First-principles data

Q: What does HSE06 ΔSCF on r2SCAN+rVV10 geometries give for a surface Al atom (bonded to 5 O, and to O of the adsorbate; 1.9 Å below the adsorbate-free surface's top heavy atom) beside intact adsorbed EtCOOH on OH-terminated amorphous Al2O3 (7.2 OH nm⁻²) (surface concentration Γ = 0.90 nm⁻²) (remark: one small patch, and a learned potential made the glass; the surface is metastable, as it has a lower form; its calibration, in a metal, may not carry over)?
A: The core-level Al 2p3/2 binding energy (from the vacuum level of the adsorbate-free surface, calibrated to one measured line) is 79.85 eV.